DFT results

Within r2SCAN meta-GGA, Cs2NiF4 (I4/mmm) is found to have a shear modulus (Hill average) of 18.11 GPa, a Young's modulus (Hill average) of 47.00 GPa, a largest spin moment on one atom of 1.727 μB, a Poisson's ratio (Hill average) of 0.298, a longitudinal speed of sound in a polycrystal of 3.488 km/s and a transverse speed of sound in a polycrystal of 1.872 km/s.

rhombohedral Y3ScO6 (R-3, No. 148) was studied in TASK, where its electron effective mass equals 1.69 m_e.

Within HSE06 hybrid DFT, cubic Ir7In (Fm-3m, No. 225) is found to have a lowest optical phonon at the zone centre (negative if imaginary) of 93.23 cm⁻¹.

Within DFT (PBEsol), Cs2KCrBrCl5 (I4mm) is found to have a largest spin moment on one atom of 2.820 μB.

Within DFT-LDA, cubic PbHg3S4 (P-43m, No. 215) is found to have a lowest optical phonon at the zone centre (negative if imaginary) of 17.94 cm⁻¹.

Within revM06, rhombohedral K4CdCl6 (R-3c, No. 167) (-1.5% (0001) biaxial strain) is found to have a calculated band gap of 6.9 eV.

Cd3Be5S4Se4 (P3m1) (at 16 GPa) was studied in DFT (PBEsol) (remark: doubtful: the gap is so narrow that the bands may be inverted), where its hole mass (harmonic mean over directions) equals 0.273 m_e.

Within r2SCAN meta-GGA, W2MoCo3 (Pmm2) (+2.4% biaxial strain in the (010) plane, other dimensions held) is found to have a mean distance to the nearest neighbour of 2.584 Å, a shortest distance from Mo to its first shell of neighbours of 2.650 Å and a longest distance from Mo to its first shell of neighbours of 2.982 Å.

Within SevenNet-l3i5 (machine-learned potential), trigonal ScInPbBr6 (P312, No. 149) (remark: without LO-TO splitting) is found to have a highest zone-center phonon of 188 cm-1.

orthorhombic SnGe3 (Imm2, No. 44) was studied in vdW-DF-cx, where its volume equals 27 Å³/atom.

Within MACE-MPA-0 (machine-learned potential), orthorhombic CsPrCdSe3 (Cmcm, No. 63) (-2% (001) biaxial strain) is found to have an energy relative to the unstrained cell of 4.099 meV/atom and a mean in-plane stress, positive in tension of -0.984 GPa.

trigonal Rh6FeIr (P-3m1, No. 164) was studied in MACE-MPA-0 (machine-learned potential), where its volume equals 14 Å³/atom.

monoclinic BeHg2Te2Se (Cm, No. 8) was studied in mBEEF (remark: doubtful: it includes the strain energy of another functional's geometry), where its formation energy equals -0.2 eV/atom.

rhombohedral SnPd3Te6 (R3m, No. 160) was studied in r2SCAN meta-GGA, where its density of states within about 0.2 eV of the Fermi level equals 0.461 states/eV per atom.

Within PET-OMat-S (machine-learned potential), cubic FeNbF6 (Fm-3m, No. 225) (remark: without LO-TO splitting) is found to have a highest zone-center phonon of 623 cm-1.

tetragonal In2AlS4 (I-4, No. 82) was studied in PBEsol+SOC, where its density of states within about 0.2 eV of the Fermi level equals 0.336 states/eV per atom.

orthorhombic Ni6AgAl2 (Fmmm, No. 69) (lattice fixed to that of Pd6AgAl2) was studied in r2SCAN meta-GGA, where its density of states within about 0.2 eV of the Fermi level equals 1.107 states/eV per atom.

Within r2SCAN meta-GGA, tetragonal CaLaCo4As4 (P4/mmm, No. 123) is found to have a density of states within about 0.2 eV of the Fermi level of 0.490 states/eV per atom, a spin polarisation near the Fermi level of -1.62 %, a shear modulus (Hill average) of 52.69 GPa, a Young's modulus (Hill average) of 133.7 GPa, an elastic constant C11 of 207.4 GPa and an elastic constant C12 of 37.00 GPa.

Within DFT (PBEsol), Ta3W3Ti2 (Immm) is found to have a lowest optical phonon at the zone centre (negative if imaginary) of 72.89 cm⁻¹.

monoclinic C5FeO5 (C2/c, No. 15) was studied in HSE06+D3, where its shortest distance from C to its first shell of neighbours equals 1.141 Å and its longest distance from C to its first shell of neighbours equals 1.147 Å.

Within TASK, orthorhombic Al2TaPO8 (Cmmm, No. 65) (external pressure of 6 GPa) is found to have a calculated smallest direct gap of 2.847 eV.

tetragonal Ca2LiGe3Al4 (P-4m2, No. 115) was studied in HSE06 hybrid DFT (remark: doubtful: it includes the strain energy of another functional's geometry), where its formation energy equals -0.3 eV/atom.

Nb2RuAg3 (P63/mmc) was studied in HSE06 hybrid DFT, where its volume equals 17 Å³/atom.

Within PET-OMat-S (machine-learned potential), tetragonal PtPd3Fe4 (I4/mmm, No. 139) is found to have an elastic constant C44 of 163.8 GPa, a Poisson's ratio (Hill average) of 0.058, a longitudinal speed of sound in a polycrystal of 4.688 km/s, a transverse speed of sound in a polycrystal of 3.211 km/s and an elastic Debye temperature of 442.7 K.

orthorhombic WRu3 (Imm2, No. 44) was studied in GAM, where its calculated band gap equals 0.0 eV.

cubic CoPd (Pm-3m, No. 221) (lattice fixed to that of CoNi) was studied in DFT (PBEsol), where its calculated band gap equals 0.0 eV. Experimentally, unstrained Pd0.5Co0.5 (alloy) has a band gap of 0 eV (metallic, no gap).

Within DFT-LDA, B2 TiNi is found to have a density of states within about 0.2 eV of the Fermi level of 1.373 states/eV per atom and a mean Fermi velocity of 3.501 10⁵ m/s.

rhombohedral Mg4Rh2PtAu (R-3m, No. 166) (+0.5% (0001) biaxial strain) was studied in r2SCAN meta-GGA, where its calculated band gap equals 0.0 eV.

Within DD-PBE0, NiAs-type BaO (P6_3/mmc, No. 194) (external pressure of 8 GPa) is found to have a calculated smallest direct gap of 4.176 eV. Measurements on BaO (NaCl type, Fm-3m) at ambient pressure find a smallest direct gap of 3.98 eV (single crystal, 2 K, direct gap at X point).

trigonal Zn3Hg5Se4Te4 (P3m1, No. 156) (ordered, space group Cm, 50% unlike pairs) was studied in HSE06 hybrid DFT (remark: doubtful: it includes the strain energy of another functional's geometry), where its energy relative to the Cm order with 58% unlike pairs equals -7.383 meV/atom.

Within HSE06+D3(BJ), monoclinic C20H28F2O4 (P2_1/c, No. 14) is found to have a volume of 9 Å³/atom.

Within r2SCAN meta-GGA, tetragonal KRbLiHgF6 (I-4m2, No. 119) is found to have a lattice constant a of 5.934 Å, a lattice constant c of 8.390 Å, a density of 5.014 g/cm³ and a mean distance to the nearest neighbour of 2.220 Å.